hexagonal ordered W0.25Mo0.75N (space group P-6m2), neutral N vacancy (V_N) (next to 3 Mo and 3 W), 32-atom simulation cell | GGA-PBE | density of states within about 0.4 eV of the Fermi level 0.440 states/eV per atom
orthorhombic Sn5CdO6 (space group Pmm2) | r²SCAN | density of states within about 0.4 eV of the Fermi level 0.111 states/eV per atom
rhombohedral ordered Sn0.1Ge0.9 (space group R3m), In substituting for Sn (In_Sn), 1 out of 4 | GGA-PBEsol | density of states within about 0.4 eV of the Fermi level 0.090 states/eV per atom
tetragonal HgNaAs (space group P4/nmm) | GGA-PBEsol | density of states within about 0.4 eV of the Fermi level 0.168 states/eV per atom